According to r²SCAN+rVV10, a bilayer of α-In2Se3-type Al2Se3 (fourfold side down) on α-In2Se3-type Al2Se3 (fourfold side up) in AcBbA AcCbA stacking (stacking written from the bottom layer up, anion sites capitalized) (remark: not checked against measurements) has an energy relative to AcBbA BaAcB stacking of 64.01 meV per unit cell and a vdW gap d_vdW (atomic plane to atomic plane) of 3.986 Å.